DFT results

[CCSD(T)-corrected RPA+rSE//r2SCAN+rVV10] SiMe3Cl adsorbed on α-quartz SiO2(0001) with 9.7 geminal silanols per nm², molecularly adsorbed at 0.70 per nm² (remark: not checked against measurements): E_ads (negative for stable adsorption) = -0.31 eV
[r2SCAN+rVV10//rev-vdW-DF2] CH₃NC(CH₃)NCH₂ on Al/Ni-terminated NiAl(110) (remark: the same calculation in rev-vdW-DF2 missed its lab check): adsorption energy (negative values indicate binding) = -2.71 eV, formation energy E_f with respect to gaseous CH₄, NH₃ and H₂ = 4.21 eV
[rev-vdW-DF2//r2SCAN+rVV10] AlHMe2 adsorbed on hydroxylated α-Al2O3(0001), with 15.3 bridging OH per nm², molecularly adsorbed at 0.73 per nm² (remark: not checked against measurements; counts from the monomer, though the vapour can be largely dimers): E_ads (negative for stable adsorption) = -1.68 eV
[vdW-DF2] Ir(acac)3 adsorbed on bare Ir(111), molecularly adsorbed at 0.63 per nm² (remark: the same calculation in r2SCAN+rVV10 missed its lab check): E_ads (negative for stable adsorption) = 0.34 eV
[optB88-vdW//rev-vdW-DF2] SiCl₂F₂ on the Si-terminated C49-TiSi₂(021) surface (a < c < b) (remark: the same calculation in rev-vdW-DF2 missed its lab check): adsorption energy (negative values indicate binding) = -0.39 eV, energy of formation from HF(g), SiH₄(g), HCl(g) and H₂(g) = -4.67 eV
[rev-vdW-DF2] MoH2Cp2 adsorbed on Mo(110) precovered with 4.6 H per nm², 1.75 nm² cell (remark: this method missed its lab check on clean surfaces): adsorption energy (negative values indicate binding) = -4.48 eV
[HSE06-D3//r2SCAN+rVV10] HfCp2Cl2 adsorbed on Si(100)-(2×1), with one H on each dimer atom, molecularly adsorbed at 0.85 per nm² (remark: not checked against measurements): E_ads (negative for stable adsorption) = -0.75 eV
[r2SCAN+rVV10 in VASP] pyridine adsorbed on hydroxylated monoclinic HfO2(-111), with 2.3 terminal OH and 2.3 bridging OH per nm², molecularly adsorbed at 0.76 per nm² (remark: not checked against measurements): E_ads (negative for stable adsorption) = -1.49 eV
[RPA@PBEsol//r2SCAN+rVV10] HF adsorbed on TiN(111) terminated by a complete O layer on the sites of the next N layer, molecularly adsorbed at 1.08 per nm² (remark: not checked against measurements; an idealized termination): E_ads (negative for stable adsorption) = -0.13 eV
[rev-vdW-DF2] N₂ on O/Ru(0001) at an O precoverage of 11.8 atoms/nm², supercell area of 1.02 nm² (remark: this method missed its lab check on clean surfaces): adsorption energy (negative values indicate binding) = -0.28 eV, adsorption energy penalty vs. the clean surface (positive = weaker binding) = 0.47 eV
[RPBE//rev-vdW-DF2] CO adsorbed on the Al-terminated RuAl(100) surface pre-covered by 5.6 C nm⁻², supercell area of 1.07 nm² (remark: the same calculation in rev-vdW-DF2 missed its lab check on clean surfaces; the surface itself rearranges): adsorption energy (negative values indicate binding) = -0.67 eV, adsorption energy penalty vs. the clean surface (positive = weaker binding) = -0.08 eV
[HSE06-D3//r2SCAN+rVV10] CH₂ on β-Si₃N₄(0001) with surface coverages of 6.0 NH₂/nm² and 6.0 NH/nm², molecularly adsorbed at 0.67 per nm² (remark: not checked against measurements; at best metastable, as a reacted form is lower in r2SCAN+rVV10): E_ads (negative for stable adsorption) = -1.80 eV
[ωB97M-V//r2SCAN+rVV10] Zr(NMe2)4 adsorbed on bare bixbyite Y2O3(111), molecularly adsorbed at 0.52 per nm² (remark: not checked against measurements): E_ads (negative for stable adsorption) = -3.55 eV
[RPBE-D3//r2SCAN+rVV10] Al(NMe2)3 adsorbed on bare anatase TiO2(101), molecularly adsorbed at 0.86 per nm² (remark: not checked against measurements; the gap nearly closes, so it's sensitive to the cell and method; counts from the monomer, though the vapour can be largely dimers; at best metastable, as a reacted form is lower in r2SCAN+rVV10): E_ads (negative for stable adsorption) = -2.62 eV
[rev-vdW-DF2] 1,3-dimethylimidazol-2-ylidene adsorbed on Co(0001), with a full layer of H in fcc hollows, molecularly adsorbed at 1.19 per nm² (remark: not checked against measurements; at best metastable, as a reacted form is lower in r2SCAN+rVV10; a bond of the surface opens): E_ads (negative for stable adsorption) = -0.81 eV
[HSE06-D3//r2SCAN+rVV10] amorphous Si₂N₂O surface (NH₂: 1.7 nm⁻², OH: 3.4 nm⁻², NH: 3.4 nm⁻²) with adsorbed H₂S, molecularly adsorbed at 0.85 per nm² (remark: not checked against measurements; one small patch, and a learned potential made the glass; the surface is metastable, as it has a lower form): E_ads (negative for stable adsorption) = -0.46 eV
[r2SCAN+rVV10//rev-vdW-DF2] Rh(acac)(CO)2 adsorbed on Rh(111) precovered with 7.6 O per nm², 1.57 nm² cell, acac: acetylacetonate (remark: the same calculation in rev-vdW-DF2 missed its lab check on clean surfaces; the layer rearranges into a higher form than its reference, and a lower one may exist; the search may have missed a lower arrangement of the layer; the slab's lower magnetic state isn't used): adsorption energy (negative values indicate binding) = -2.17 eV, adsorption energy penalty vs. the clean surface (positive = weaker binding) = 1.77 eV
[rev-vdW-DF2//r2SCAN+rVV10] SiH₂I₂ adsorption complex on an isolated two-dimensional MoS₂ single layer, molecularly adsorbed at 0.72 per nm² (remark: not checked against measurements): E_ads (negative for stable adsorption) = -0.43 eV
[r2SCAN+rVV10//rev-vdW-DF2] SiH₃OC(CH₃)(CHC(CH₃)(O))(ads) on PtSi(011) with Si surface termination (axis convention b < a < c) (remark: the same calculation in rev-vdW-DF2 missed its lab check; a lower, chelated state may have been missed): adsorption energy (negative values indicate binding) = -2.94 eV, energy of formation from CH₄(g), H₂O(g), SiH₄(g) and H₂(g) = 2.89 eV
[r2SCAN+rVV10//rev-vdW-DF2] iPr-dad adsorbed on Co/Si-terminated CoSi(100), iPr-dad: 1,4-diisopropyl-1,4-diazabutadiene (remark: the same calculation in rev-vdW-DF2 missed its lab check; the energy of spin polarization is rev-vdW-DF2's; the slab's lower magnetic state isn't used): adsorption energy (negative values indicate binding) = -3.16 eV, formation energy E_f with respect to gaseous CH₄, NH₃ and H₂ = 6.24 eV
[rev-vdW-DF2//r2SCAN+rVV10] SiMe2(NMe2)2 adsorbed on a free sheet of graphene, coverage 0.77 per nm², intact (remark: not checked against measurements): E_ads (negative for stable adsorption) = -0.50 eV
[r2SCAN+rVV10] CoCp2 adsorbed on hydroxylated monoclinic ZrO2(-111), with 4.5 bridging OH per nm², molecularly adsorbed at 0.75 per nm² (remark: not checked against measurements): E_ads (negative for stable adsorption) = -0.94 eV
[RPBE-D3//r2SCAN+rVV10] H₂S adsorbed on a bare amorphous InGaZnO₄ slab, molecularly adsorbed at 0.86 per nm² (remark: not checked against measurements; one small patch, and a learned potential made the glass; at best metastable, as a reacted form is lower in r2SCAN+rVV10): E_ads (negative for stable adsorption) = -0.78 eV